First-principles data

At the GGA-PBEsol level, VIrCoAl (F-43m) shows an atomic volume of 12.7 Å^3/atom.
According to r²SCAN, a neutral Se vacancy (site 2 of 3) in a sheet of ZrSnSe4 (36-atom cell, from the pure elements) has a formation enthalpy of 2.35 eV.